Simulation summary

Experimentally, CuCl (P63mc) has a = 3.91, c = 6.42 Å (wurtzite, high-temperature phase). Experimentally, CuCl (nantokite, F-43m) has a density of 4.136 g/cm³ (298 K). Calculations on wurtzite CuCl (space group P63mc) with PBEsol yield a lattice constant a of 3.732 Å, a lattice constant c of 6.209 Å, a density of 4.391 g/cm³ and a mean distance to the nearest neighbour of 2.283 Å. With PBE, we obtain for BaSb<sub>2</sub> (space group P2<sub>1</sub>/m) (-3% axial strain in the [010] direction) a lattice constant a of 5.297 Å, a lattice constant b of 4.327 Å, a lattice constant c of 9.609 Å, a density of 5.843 g/cm³, a mean distance to the nearest neighbour of 3.141 Å and a shortest distance from Ba to its first shell of neighbours of 3.568 Å. Experiment gives HfSiO4 (hafnon, I41/amd) a density of 6.97 g/cm³ (calculated from X-ray cell, synthetic). With LDA, we obtain for hafnium silicate (HfSiO<sub>4</sub>) (space group I-4m2) a lattice constant a of 3.682 Å, a lattice constant c of 9.739 Å, a density of 6.805 g/cm³ and a mean distance to the nearest neighbour of 1.818 Å. With PBE, we obtain for Sr2ZrTiO6 (space group P4mm) a lattice constant a of 4.038 Å, a lattice constant c of 8.292 Å, a density of 5.039 g/cm³ and a mean distance to the nearest neighbour of 2.110 Å.